Relaxed structures from a DFT study of a Ge vacancy near the interface of SiO2 on Si0.75Ge0.25(110) strained to Si

They can include metastable forms and reference structures, such as a clean host or a free molecule. Learned potentials proposed many of the starting structures, and made any amorphous part.

A periodic cell (Ge47H12O146Si256, charge -3, net moment 1 μB), relaxed in HSE06:
461
Lattice="10.8886 11.5491 0 -10.8886 11.5491 0 -0.1192 0.8476 31.2664" pbc="T T T"
Si 1.505 4.097 0.568
Si 1.506 15.643 0.573
Si 2.864 6.038 0.699
Si -2.925 6.083 0.651
Si 1.464 7.899 0.681
Si -8.166 9.882 0.749
Si -9.397 11.871 0.668
Si 1.497 11.868 0.664
Si -2.957 13.72 0.672
Si 7.934 13.715 0.671
Si -2.929 17.629 0.662
Si 2.858 17.589 0.699
Si 1.46 19.451 0.687
Si -2.829 9.944 0.824
Si 2.728 9.878 0.753
Si 8.055 9.935 0.835
Si -7.993 13.754 0.808
Si 2.899 13.751 0.809
Si -4.185 8.038 0.861
Si 6.699 8.032 0.881
Si -4.268 11.776 0.877
Si 6.623 11.773 0.883
Si -4.212 15.687 0.878
Si 6.683 15.688 0.865
Si -0.009 0.298 2.539
Si -1.396 2.203 2.486
Si 0.014 4.121 2.472
Si -1.397 6.024 2.479
Si -0.003 11.854 2.534
Si -1.399 13.754 2.49
Si 0.01 15.673 2.478
Si -1.407 17.572 2.495
Ge 0.014 7.952 2.595
Si -1.354 9.925 2.632
Ge 0.003 19.499 2.597
Si -1.365 21.472 2.648
Si 4.012 6.044 2.742
Si -6.905 9.907 2.731
Si 3.985 9.899 2.738
Si 4.022 17.596 2.732
Ge -5.5 7.996 2.814
Ge 5.388 7.986 2.839
Si -5.55 11.802 2.804
Si 5.341 11.793 2.812
Si -6.853 13.731 2.819
Si 4.046 13.729 2.817
Ge 5.401 15.674 2.839
Ge -5.492 15.676 2.854
Si 1.277 4.165 4.501
Si -2.686 6.043 4.51
Si 8.157 13.736 4.49
Si -2.738 13.752 4.493
Si 1.273 15.711 4.513
Si -2.702 17.591 4.525
Si 2.672 6.038 4.647
Si 1.298 7.931 4.635
Ge -2.707 9.912 4.617
Ge 8.17 9.89 4.636
Si -9.672 11.814 4.578
Si -4.11 11.844 4.633
Si 1.233 11.81 4.567
Si 6.779 11.834 4.643
Si 2.658 17.596 4.621
Si 1.287 19.492 4.639
Si -4.061 7.945 4.686
Si 6.802 7.934 4.734
Ge -8.255 9.902 4.668
Ge 2.644 9.893 4.681
Ge -8.29 13.746 4.679
Ge 2.602 13.747 4.67
Si -4.048 15.682 4.711
Si 6.862 15.678 4.681
Si -0.065 0.222 6.546
Ge -1.413 2.175 6.495
Ge 0.004 4.152 6.524
Si -1.377 6.085 6.467
Si -0.044 11.791 6.53
Ge -1.437 13.713 6.509
Ge -0.043 15.704 6.515
Si -1.426 17.639 6.507
Si 4.083 17.591 6.514
Si 4.002 6.028 6.608
Si 5.403 7.923 6.635
Si -5.454 7.973 6.582
Si -0.013 7.975 6.578
Si -6.801 9.903 6.582
Si -1.367 9.877 6.586
Si 4.085 9.875 6.609
Si -5.433 11.817 6.576
Si 5.455 11.79 6.586
Ge 4.08 13.748 6.609
Ge -6.812 13.772 6.62
Si -5.431 15.723 6.609
Si 5.47 15.69 6.57
Si -0.05 19.523 6.572
Si -1.423 21.416 6.638
Ge -2.75 6.059 8.427
Ge -2.839 17.597 8.447
Si 1.42 4.213 8.466
Si 1.397 7.904 8.464
Si -4.127 8.004 8.526
Si 2.728 9.833 8.536
Si 8.052 9.809 8.546
Si -8.154 9.884 8.51
Si -2.732 9.898 8.5
Ge -9.528 11.845 8.479
Si -4.085 11.813 8.497
Ge 1.36 11.793 8.48
Si 6.798 11.796 8.511
Si 8.136 13.727 8.481
Si -2.8 13.768 8.483
Si 2.694 13.763 8.542
Si 6.787 15.645 8.497
Si 1.332 15.655 8.489
Ge 2.711 17.604 8.478
Si 1.334 19.555 8.483
Si -8.181 13.813 8.564
Si -4.2 15.644 8.599
Si 6.576 7.92 8.687
Ge 2.945 6.067 8.806
Si -1.355 2.221 10.385
Si 0.067 4.111 10.384
Ge -1.295 6.071 10.383
Si 0.076 8.027 10.413
Si -1.346 9.887 10.406
Si -0.037 11.828 10.434
Ge 5.387 11.758 10.445
Ge -5.495 11.854 10.432
Si -1.406 13.738 10.387
Si -6.788 13.863 10.446
Si -0.028 15.645 10.407
Ge -1.374 17.618 10.399
Si 4.09 17.636 10.423
Si 0.002 19.571 10.427
Si -1.395 21.45 10.407
Si -0.041 23.369 10.428
Si -5.455 7.993 10.473
Si 4.061 9.758 10.488
Si -6.837 9.877 10.462
Si 4.02 13.725 10.463
Ge 5.416 15.661 10.453
Ge -5.703 16.036 10.472
Si 5.082 7.625 10.619
Si 3.029 6.221 11.983
Si 1.525 4.294 12.238
Si 1.353 11.809 12.348
Si -9.517 11.855 12.325
Si 8.155 13.745 12.292
Si -8.178 13.8 12.331
Si -2.769 13.772 12.305
Si -4.161 15.637 12.305
Si 1.322 15.661 12.336
Ge 2.676 17.631 12.337
Ge -2.726 6.059 12.356
Si 1.421 7.947 12.361
Si -4.122 7.997 12.418
Si 6.662 7.968 12.379
Si -8.175 9.929 12.397
Ge -2.712 9.912 12.368
Si 2.704 9.907 12.4
Ge 8.125 9.861 12.365
Si -4.099 11.847 12.375
Si 6.791 11.836 12.381
Si 2.678 13.744 12.382
Si 6.806 15.648 12.391
Ge -2.797 17.594 12.38
Si 1.314 19.595 12.388
Ge -1.289 2.272 14.183
Si 0.126 4.213 14.173
Ge 4.072 6.093 14.185
Ge -1.362 13.773 14.223
Si -1.309 6.074 14.267
Si 0.031 7.98 14.285
Si -1.365 9.855 14.344
Ge 0.025 11.794 14.332
Si 5.433 11.83 14.301
Si -5.46 11.851 14.293
Si 4.072 13.726 14.278
Si -6.815 13.753 14.252
Si 5.439 15.628 14.299
Si -5.452 15.66 14.264
Si 0.01 15.715 14.278
Si -1.36 17.626 14.275
Ge 4.116 17.626 14.309
Si -0.027 19.539 14.328
Si -1.403 21.422 14.338
Ge 0.03 23.34 14.304
Si -5.448 8.049 14.37
Si 5.441 8.026 14.389
Si -6.839 9.939 14.36
Si 4.051 9.919 14.361
Si 1.488 4.125 16.096
Si 1.472 15.657 16.125
Si 2.774 6.05 16.189
Ge -2.778 6.068 16.153
Si -2.787 9.916 16.225
Si 8.095 9.92 16.235
Si -4.113 11.834 16.218
Si 6.794 11.852 16.215
Si -8.089 13.736 16.209
Si 2.794 13.728 16.233
Ge -2.682 13.765 16.242
Ge 8.254 13.771 16.203
Si -4.149 15.657 16.207
Si 6.775 15.652 16.218
Ge -2.804 17.619 16.175
Si 2.741 17.594 16.244
Ge 1.331 7.973 16.317
Si -8.166 9.939 16.343
Si 2.73 9.931 16.347
Si -9.514 11.867 16.292
Si 1.377 11.855 16.311
Ge 1.319 19.534 16.331
Si -4.176 8.028 16.362
Si 6.702 8.037 16.379
Si 0.217 4.211 18.011
Si -1.348 5.949 18.016
Si 0.204 15.756 18.039
Si -1.359 17.496 18.025
Si -1.19 2.345 18.126
Si 4.057 5.995 18.147
Si -1.464 9.987 18.139
Si -1.207 13.889 18.146
Si -1.46 21.543 18.139
Si -0.209 7.988 18.204
Si -5.42 11.806 18.171
Si -0.015 11.828 18.228
Si 5.483 11.806 18.169
Si -6.752 13.744 18.158
Si 4.148 13.741 18.169
Si -5.42 15.669 18.178
Si 5.482 15.662 18.181
Si 4.062 17.534 18.172
Si -0.219 19.537 18.214
Si -0.007 23.38 18.215
Si -5.593 7.955 18.336
Si 5.299 7.956 18.347
Si -6.878 9.99 18.344
Si 4.017 9.992 18.346
O -2.25 5.508 19.335
H -7.662 13.73 19.342
O 1.062 4.346 19.444
H 3.243 13.74 19.357
O -2.217 14.31 19.386
O 8.673 14.309 19.356
O -2.25 17.057 19.352
O 3.139 5.966 19.52
O -2.342 10.135 19.538
O 8.558 10.139 19.544
O -4.457 11.733 19.514
O 6.441 11.732 19.515
O -4.474 15.659 19.542
O 6.423 15.658 19.547
O 1.056 15.902 19.465
O -10.017 11.613 19.597
O 0.86 11.604 19.611
O 3.159 17.492 19.55
O -7.747 10.297 19.732
O 3.152 10.323 19.734
O -4.799 7.69 19.784
O 6.088 7.683 19.798
Si -2.891 4.13 19.892
Si -2.905 15.683 19.904
Si 1.934 5.343 20.376
Si -3.456 10.873 20.432
Si 7.441 10.873 20.436
Si 1.934 16.892 20.397
Si 0.309 7.935 20.475
Si -9.106 10.671 20.542
Si 1.788 10.668 20.546
Si 0.302 19.488 20.484
O 1.048 6.563 20.955
O 1.114 9.261 20.954
O 1.062 18.127 20.963
O 1.089 20.825 20.96
H -0.997 7.967 21.163
H -1.003 19.503 21.172
Si -4.768 8.205 21.305
Si 6.122 8.207 21.313
O -4.217 9.723 21.283
O 6.681 9.722 21.286
O -2.608 4.127 21.462
O -2.814 11.906 21.501
O 8.081 11.906 21.504
O -2.643 15.687 21.478
O 2.503 4.525 21.643
O 2.487 16.073 21.669
O -8.933 11.472 21.931
O 1.952 11.465 21.94
O -6.241 8.239 21.998
O 4.65 8.251 22.006
O -3.896 7.231 22.286
O -3.899 18.782 22.301
O -7.82 13.664 22.573
O 3.064 13.659 22.578
O -5.947 15.522 22.562
O 4.936 15.517 22.561
Si -7.545 15.248 22.712
Si 3.34 15.242 22.724
Si -2.171 4.6 22.916
Si -2.183 16.148 22.928
O -1.708 6.158 23
Si -3.198 12.38 22.993
Si 7.695 12.382 22.994
O -4.291 13.558 23.014
O 6.599 13.558 23.009
O -1.713 17.704 23.014
Si -8.822 12.533 23.137
Si 2.062 12.528 23.144
O -0.939 3.717 23.447
O -0.948 15.258 23.442
Si -2.784 7.275 23.478
Si -2.786 18.826 23.49
O 0.69 1.685 23.631
Si -6.427 8.35 23.6
Si 4.465 8.356 23.607
O 0.685 13.231 23.634
Si -4.818 14.963 23.59
Si 6.074 14.965 23.583
O -2.459 8.865 23.659
O -2.457 20.415 23.668
O -3.534 4.383 23.786
O -3.877 11.155 23.766
O 7.02 11.159 23.772
O -1.873 12.816 23.78
O 9.019 12.826 23.779
O -3.538 15.928 23.81
O -7.653 9.309 23.974
O 3.236 9.312 23.983
Si -0.692 2.293 24.176
O 2.927 4.068 24.245
O 4.107 6.89 24.213
Si -0.698 13.837 24.176
O 4.101 18.434 24.209
O -5.049 8.911 24.253
O 5.841 8.919 24.262
O 2.933 15.607 24.259
Si -3.649 9.712 24.402
Si 7.245 9.716 24.41
O -8.213 11.792 24.449
O 2.671 11.793 24.458
H 0.417 9.186 24.812
O 0.811 10.057 24.841
H 0.416 20.738 24.816
O 0.813 21.607 24.837
O -3.048 6.85 25.042
Si -8.482 10.28 24.966
Si 2.405 10.281 24.974
O -5.565 14.825 25.031
O 5.339 14.832 25.03
O -3.049 18.404 25.055
Si -7.011 15.357 25.538
Si 3.893 15.356 25.546
Si 3.598 6.712 25.743
Si 3.602 18.258 25.743
O -0.779 2.545 25.783
O -0.786 14.094 25.782
O 1.997 6.971 25.856
O 2 18.513 25.865
O -3.277 9.942 25.955
O 7.618 9.945 25.963
O -0.601 7.152 26.142
O -0.597 18.703 26.147
O -1.829 4.885 26.342
O 3.99 5.242 26.288
Si -2.083 6.479 26.292
O -1.825 16.438 26.348
O 4.002 16.792 26.291
Si -2.08 18.032 26.301
O -7.988 10.042 26.495
O 2.897 10.041 26.504
H -4.223 12.263 26.47
H 6.675 12.264 26.487
O -7.651 14.248 26.505
O 3.263 14.247 26.517
O -6.521 7.848 26.578
O 4.362 7.846 26.587
Si 0.805 7.048 26.945
Si -1.424 3.448 26.963
Si -4.1 10.9 26.986
Si 6.79 10.898 26.995
Si -1.424 14.998 26.965
Si 0.807 18.597 26.952
O -5.548 10.259 27.193
O 5.338 10.261 27.186
Si -6.799 9.276 27.284
Si 4.09 9.277 27.289
O -2.765 7.042 27.639
O -2.747 14.362 27.658
O 8.143 14.358 27.655
O -2.755 18.595 27.651
O -9.499 12.867 27.826
O 1.397 12.87 27.822
O 0.891 5.783 27.912
O 1.006 8.327 27.893
Si -8.228 13.848 27.949
O 0.888 17.336 27.925
O 1.009 19.878 27.896
Si 2.669 13.849 27.954
O -0.391 3.608 28.198
O -0.388 15.154 28.198
O -3.375 10.909 28.424
O 7.508 10.896 28.438
O -0.994 12.044 28.582
O 9.887 12.039 28.591
O 2.189 3.652 28.703
O -1.189 9.451 28.738
O 2.192 15.203 28.705
O -1.19 20.995 28.744
Si 0.807 4.477 28.834
O -7.02 8.887 28.84
O 3.876 8.896 28.848
O -7.116 13.07 28.828
O 3.772 13.067 28.84
Si 0.808 16.023 28.838
O -3.495 4.963 28.934
O -3.498 16.517 28.935
Si -3.468 6.559 29.009
Si -10.329 12.133 28.999
Si 0.567 12.133 28.993
Si -3.424 14.922 29.025
Si 7.468 14.917 29.023
Si -3.464 18.112 29.018
O -4.978 7.14 29.088
Si 0.373 9.198 29.08
O 1.135 10.624 29.137
Si -1.94 10.835 29.112
Si 8.944 10.827 29.124
O -4.947 14.417 29.107
O 5.944 14.412 29.109
O -4.971 18.701 29.094
Si 0.372 20.746 29.085
O 1.132 22.174 29.145
Si -6.125 7.992 29.862
Si 4.765 7.993 29.869
Si -6.083 13.636 29.936
Si 4.809 13.635 29.943
O -2.585 6.994 30.303
O -2.575 14.487 30.341
O 8.316 14.481 30.34
O -2.582 18.54 30.316
O 0.567 4.86 30.38
O -10.205 12.879 30.426
O 0.692 12.878 30.421
O 0.567 16.401 30.387
O 0.502 8.526 30.534
O 0.502 20.072 30.538
O 3.766 6.992 30.653
O -2.056 10.923 30.709
O 8.832 10.912 30.721
O 3.769 18.548 30.663
O -5.369 12.477 30.798
O 5.52 12.475 30.806
O -5.368 8.999 30.864
O 5.512 8.992 30.887
H -7.342 10.751 30.874
H 3.551 10.754 30.877
O -6.915 14.602 30.924
O 3.982 14.607 30.929
H -5.296 16.573 31.017
H 5.595 16.573 31.009

A periodic cell (Ge47H12O146Si256, charge -4), relaxed in HSE06:
461
Lattice="10.8886 11.5491 0 -10.8886 11.5491 0 -0.1192 0.8476 31.2664" pbc="T T T"
Si 1.51 4.103 0.574
Si 1.51 15.647 0.575
Si 2.871 6.043 0.703
Si -2.918 6.087 0.657
Si 1.467 7.901 0.689
Si -9.39 11.878 0.667
Si 1.499 11.87 0.668
Si -2.95 13.727 0.674
Si 7.94 13.72 0.675
Si -2.919 17.636 0.656
Si 2.863 17.593 0.701
Si 1.466 19.457 0.689
Si -8.158 9.888 0.751
Si -2.824 9.948 0.832
Si 2.731 9.882 0.755
Si 8.062 9.942 0.833
Si -7.986 13.761 0.812
Si 2.901 13.755 0.81
Si -4.179 8.041 0.866
Si 6.706 8.038 0.875
Si -4.26 11.783 0.883
Si 6.628 11.778 0.885
Si -4.203 15.695 0.877
Si 6.688 15.693 0.869
Si 0.001 0.309 2.538
Si -1.388 2.212 2.489
Si 0.025 4.13 2.484
Si -1.391 6.029 2.486
Si 0.001 11.858 2.539
Si -1.393 13.758 2.492
Si 0.016 15.679 2.478
Si -1.4 17.578 2.491
Ge 0.021 7.956 2.606
Si -1.35 9.929 2.64
Ge 0.01 19.506 2.598
Si -1.355 21.482 2.643
Si 4.016 6.051 2.746
Si -6.896 9.914 2.732
Si 3.989 9.903 2.738
Si 4.028 17.6 2.733
Ge -5.494 8 2.819
Ge 5.396 7.991 2.831
Si -5.542 11.81 2.81
Si 5.346 11.797 2.812
Si -6.841 13.743 2.822
Si 4.05 13.732 2.817
Ge 5.406 15.678 2.842
Ge -5.481 15.687 2.855
Si 1.288 4.179 4.518
Si -2.679 6.048 4.519
Si 8.163 13.742 4.494
Si -2.732 13.759 4.496
Si 1.28 15.714 4.512
Si -2.693 17.598 4.521
Si 1.306 7.934 4.647
Ge -2.701 9.917 4.628
Ge 8.18 9.899 4.63
Si -9.65 11.834 4.57
Si 1.237 11.813 4.572
Si 6.785 11.84 4.643
Si -4.104 11.851 4.643
Si 2.664 17.601 4.621
Si 1.298 19.5 4.638
Si 2.691 6.049 4.664
Si 6.811 7.942 4.724
Si -4.055 7.95 4.692
Ge -8.246 9.912 4.669
Ge 2.65 9.897 4.683
Ge -8.272 13.765 4.685
Ge 2.607 13.75 4.67
Si -4.041 15.689 4.716
Si 6.867 15.683 4.685
Si -0.038 0.245 6.534
Ge -1.406 2.185 6.5
Ge 0.015 4.16 6.547
Si -1.371 6.091 6.477
Si -0.039 11.795 6.537
Ge -1.435 13.717 6.516
Ge -0.037 15.707 6.512
Si -1.413 17.645 6.5
Si 4.086 17.596 6.516
Si 4.012 6.044 6.637
Si 5.428 7.935 6.632
Si -5.453 7.98 6.586
Si 0.002 7.975 6.598
Si -6.797 9.913 6.586
Si -1.359 9.877 6.6
Si 4.091 9.875 6.609
Si -5.432 11.83 6.586
Si 5.459 11.792 6.586
Ge 4.083 13.75 6.611
Ge -6.806 13.791 6.637
Si -5.421 15.74 6.618
Si 5.471 15.694 6.573
Si -0.039 19.53 6.567
Si -1.383 21.444 6.612
Ge -2.751 6.066 8.434
Ge -2.829 17.616 8.433
Si 1.427 4.23 8.5
Si 1.414 7.894 8.489
Si -4.128 8.012 8.532
Si 2.743 9.827 8.544
Si -8.154 9.89 8.512
Si -2.736 9.909 8.509
Si 8.109 9.855 8.511
Si -4.09 11.829 8.51
Ge 1.368 11.787 8.485
Si 6.801 11.805 8.511
Ge -9.521 11.856 8.482
Si 8.131 13.733 8.481
Si -2.808 13.79 8.487
Si 2.696 13.763 8.544
Si 1.335 15.654 8.489
Si 6.788 15.652 8.5
Ge 2.71 17.606 8.479
Si 1.337 19.559 8.483
Si 6.657 7.995 8.649
Si -8.182 13.825 8.582
Si -4.206 15.671 8.619
Ge 2.988 6.07 8.88
Si -1.369 2.215 10.391
Si 0.05 4.095 10.407
Ge -1.299 6.065 10.391
Si 0.075 8.018 10.429
Si -1.347 9.88 10.412
Si -0.039 11.822 10.434
Ge 5.377 11.751 10.441
Ge -5.514 11.873 10.441
Si -1.41 13.737 10.387
Si -0.03 15.643 10.404
Ge -1.374 17.617 10.393
Si 4.088 17.639 10.425
Si 0.001 19.571 10.426
Si -1.386 21.458 10.408
Si -0.037 23.372 10.433
Si 5.175 7.605 10.488
Si -5.461 7.998 10.476
Si 4.109 9.717 10.471
Si -6.84 9.884 10.467
Si 4.025 13.726 10.462
Si -6.794 13.895 10.467
Ge 5.412 15.664 10.454
Ge -5.757 16.12 10.474
Si 2.93 6.086 11.96
Si 1.432 4.25 12.318
Si 6.659 7.984 12.318
Si -9.522 11.848 12.336
Si 1.366 11.767 12.336
Si 8.14 13.735 12.301
Si -8.204 13.795 12.343
Si -2.791 13.787 12.295
Si 1.32 15.643 12.333
Si -4.187 15.656 12.292
Ge 2.669 17.619 12.336
Ge -2.735 6.057 12.362
Si 1.414 7.882 12.376
Si -4.129 7.997 12.421
Si 2.713 9.845 12.373
Si -8.184 9.921 12.4
Ge -2.721 9.914 12.371
Ge 8.129 9.859 12.368
Si 6.784 11.827 12.376
Si -4.108 11.851 12.376
Si 2.673 13.721 12.375
Si 6.799 15.644 12.394
Ge -2.807 17.604 12.37
Si 1.309 19.585 12.389
Ge -1.335 2.24 14.216
Si 0.057 4.172 14.23
Ge 4.017 6.071 14.153
Ge -1.37 13.764 14.207
Si -1.331 6.067 14.284
Si 0.012 7.973 14.288
Si 5.418 7.996 14.333
Si 4.04 9.895 14.344
Si -5.471 11.848 14.295
Ge 0.021 11.779 14.316
Si 5.418 11.809 14.294
Si -6.827 13.749 14.255
Si 4.064 13.711 14.274
Si 5.427 15.617 14.299
Si -5.472 15.662 14.26
Si 0.001 15.708 14.271
Si -1.37 17.618 14.266
Ge 4.109 17.618 14.309
Si -0.036 19.531 14.328
Si -1.407 21.418 14.342
Ge 0.022 23.332 14.316
Si -5.459 8.043 14.372
Si -1.38 9.846 14.35
Si -6.847 9.934 14.362
Si 1.471 4.116 16.116
Si 1.463 15.648 16.12
Si 2.766 6.04 16.191
Ge -2.801 6.06 16.165
Si -2.803 9.912 16.23
Si 8.072 9.898 16.228
Si -4.126 11.83 16.223
Si 6.761 11.823 16.221
Si -8.098 13.732 16.217
Si 2.782 13.716 16.227
Ge 8.213 13.741 16.229
Ge -2.69 13.757 16.23
Si -4.161 15.648 16.2
Si 6.755 15.639 16.224
Ge -2.815 17.608 16.167
Si 2.732 17.585 16.244
Ge 1.316 7.958 16.318
Si 6.671 8.014 16.343
Si -8.175 9.933 16.344
Si 2.718 9.915 16.335
Si 1.366 11.841 16.301
Si -9.521 11.863 16.301
Ge 1.311 19.527 16.329
Si -4.191 8.023 16.367
Si 0.201 4.201 18.027
Si -1.365 5.939 18.024
Si 0.194 15.748 18.032
Si -1.37 17.488 18.017
Si -1.211 2.334 18.136
Si -1.474 9.979 18.139
Si -1.217 13.88 18.134
Si -1.48 21.532 18.131
Si 4.038 5.98 18.152
Si -0.223 7.978 18.207
Si -5.432 11.802 18.176
Si -0.025 11.82 18.218
Si 5.454 11.786 18.174
Si -6.761 13.74 18.165
Si 4.128 13.727 18.168
Si -5.426 15.663 18.176
Si 5.462 15.65 18.184
Si 4.049 17.527 18.174
Si -0.231 19.529 18.211
Si -0.024 23.369 18.215
Si -5.607 7.949 18.338
Si 5.282 7.94 18.331
Si -6.89 9.985 18.346
Si 3.993 9.972 18.342
O -2.265 5.498 19.347
H -7.667 13.731 19.353
H 3.219 13.728 19.354
O -2.227 14.299 19.377
O 8.663 14.297 19.377
O -2.255 17.047 19.35
O 1.033 4.342 19.468
O 3.133 5.942 19.536
O -2.348 10.132 19.544
O 8.544 10.133 19.542
O -4.469 11.726 19.522
O 6.418 11.72 19.519
O 6.406 15.644 19.549
O -4.481 15.654 19.544
O 1.043 15.893 19.464
O -10.044 11.596 19.605
O 0.847 11.602 19.607
O 3.141 17.492 19.552
O -7.762 10.293 19.734
O 3.124 10.289 19.733
O -4.806 7.685 19.787
O 6.083 7.681 19.784
Si -2.908 4.12 19.897
Si -2.91 15.672 19.895
Si 1.918 5.338 20.388
Si -3.462 10.868 20.434
Si 7.426 10.865 20.432
Si 1.918 16.886 20.394
Si 0.287 7.929 20.478
Si -9.122 10.659 20.543
Si 1.766 10.658 20.542
Si 0.288 19.48 20.481
O 1.043 6.567 20.966
O 1.072 9.265 20.967
O 1.041 18.116 20.966
O 1.081 20.811 20.968
H -1.018 7.946 21.167
H -1.017 19.5 21.17
Si -4.773 8.201 21.305
Si 6.115 8.197 21.301
O -4.218 9.717 21.291
O 6.673 9.713 21.29
O -2.639 4.123 21.472
O -2.82 11.902 21.505
O 8.066 11.901 21.502
O -2.642 15.671 21.471
O 2.481 4.521 21.662
O 2.477 16.068 21.667
O -8.945 11.463 21.934
O 1.945 11.461 21.934
O -6.245 8.237 22.002
O 4.645 8.236 22
O -3.903 7.226 22.291
O -3.904 18.772 22.291
O -7.83 13.657 22.579
O 3.059 13.656 22.579
O -5.958 15.515 22.564
O 4.929 15.515 22.564
Si -7.557 15.242 22.718
Si 3.331 15.239 22.722
Si -2.185 4.593 22.919
Si -2.186 16.142 22.918
O -1.717 6.149 23.005
Si -3.204 12.376 22.994
Si 7.684 12.376 22.992
O -4.3 13.553 23.016
O 6.589 13.553 23.014
O -1.716 17.697 23.003
Si -8.833 12.524 23.138
Si 2.055 12.522 23.137
O -0.952 3.707 23.444
O -0.952 15.256 23.442
Si -2.789 7.271 23.48
Si -2.789 18.819 23.478
O 0.679 1.676 23.633
Si -6.428 8.347 23.602
Si 4.462 8.346 23.6
O 0.679 13.225 23.632
Si -4.824 14.961 23.587
Si 6.065 14.96 23.586
O -2.462 8.861 23.659
O -2.461 20.409 23.655
O -3.543 4.377 23.799
O -3.88 11.153 23.771
O 7.009 11.152 23.769
O -1.88 12.816 23.783
O 9.009 12.816 23.779
O -3.542 15.926 23.8
O -7.654 9.305 23.978
O 3.237 9.306 23.977
Si -0.703 2.285 24.175
O 4.102 6.882 24.211
Si -0.702 13.835 24.175
O 4.102 18.431 24.212
O 2.924 4.06 24.255
O -5.051 8.908 24.257
O 5.839 8.907 24.256
O 2.924 15.607 24.258
Si -3.649 9.708 24.403
Si 7.241 9.707 24.401
O -8.224 11.786 24.451
O 2.665 11.787 24.452
H 0.427 9.168 24.786
O 0.811 10.041 24.841
H 0.42 20.721 24.803
O 0.81 21.593 24.844
O -3.05 6.849 25.046
Si -8.485 10.274 24.97
Si 2.405 10.274 24.968
O -5.562 14.828 25.032
O 5.328 14.826 25.032
O -3.048 18.399 25.045
Si -7.008 15.355 25.543
Si 3.883 15.353 25.545
Si 3.598 6.709 25.744
Si 3.599 18.257 25.744
O -0.787 2.541 25.782
O -0.785 14.092 25.781
O 1.997 6.969 25.86
O 1.998 18.516 25.862
O -3.273 9.937 25.956
O 7.619 9.936 25.953
O -0.599 7.152 26.142
O -0.597 18.703 26.143
O -1.826 4.886 26.344
O 3.991 5.241 26.291
Si -2.082 6.48 26.294
O -1.823 16.437 26.344
O 3.994 16.789 26.292
Si -2.081 18.03 26.294
O -7.988 10.04 26.498
O 2.9 10.04 26.498
H -4.214 12.259 26.473
H 6.682 12.26 26.471
O -7.639 14.244 26.512
O 3.252 14.244 26.515
O -6.523 7.844 26.581
O 4.364 7.845 26.582
Si 0.805 7.049 26.949
Si -1.424 3.447 26.965
Si -4.096 10.895 26.987
Si 6.796 10.895 26.983
Si -1.423 14.998 26.964
Si 0.806 18.597 26.95
O -5.547 10.258 27.186
O 5.342 10.262 27.176
Si -6.797 9.275 27.286
Si 4.093 9.278 27.284
O -2.761 7.044 27.642
O -2.759 18.596 27.641
O -2.745 14.361 27.657
O 8.143 14.36 27.658
O -9.494 12.868 27.825
O 1.396 12.868 27.825
O 0.888 5.783 27.914
O 1.007 8.326 27.897
O 0.889 17.333 27.919
O 1.009 19.876 27.897
Si -8.223 13.849 27.955
Si 2.667 13.848 27.957
O -0.388 3.606 28.198
O -0.387 15.155 28.197
O -3.374 10.901 28.426
O 7.515 10.898 28.424
O -0.995 12.042 28.584
O 9.893 12.041 28.584
O 2.192 3.655 28.703
O -1.187 9.449 28.742
O 2.192 15.203 28.704
O -1.186 20.997 28.742
Si 0.808 4.477 28.838
O -7.013 8.891 28.842
O 3.88 8.899 28.842
O -7.114 13.07 28.837
O 3.774 13.069 28.838
Si 0.808 16.025 28.839
O -3.492 4.966 28.931
O -3.496 16.518 28.926
Si -3.463 6.562 29.013
Si -10.323 12.134 28.998
Si 0.566 12.133 28.998
Si -3.422 14.924 29.024
Si 7.467 14.92 29.026
Si -3.463 18.114 29.012
O -4.973 7.145 29.088
Si 0.374 9.197 29.086
O 1.136 10.624 29.139
Si -1.94 10.832 29.117
Si 8.948 10.831 29.118
O -4.945 14.418 29.104
O 5.943 14.417 29.105
O -4.971 18.701 29.086
Si 0.375 20.748 29.085
O 1.136 22.174 29.139
Si -6.119 7.995 29.866
Si 4.77 7.998 29.866
Si -6.079 13.641 29.942
Si 4.811 13.639 29.943
O -2.58 6.996 30.306
O -2.573 14.491 30.339
O 8.316 14.486 30.34
O -2.579 18.544 30.305
O 0.57 4.859 30.383
O -10.198 12.881 30.423
O 0.692 12.879 30.424
O 0.57 16.406 30.385
O 0.505 8.527 30.54
O 0.507 20.077 30.539
O 3.77 7.001 30.653
O -2.055 10.924 30.712
O 8.832 10.921 30.712
O 3.774 18.55 30.662
O -5.362 12.484 30.803
O 5.527 12.481 30.804
O -5.361 9.002 30.866
O 5.525 8.999 30.873
H -7.338 10.757 30.873
H 3.549 10.756 30.874
O -6.909 14.612 30.924
O 3.981 14.61 30.925
H -5.284 16.578 31.014
H 5.603 16.577 31.01
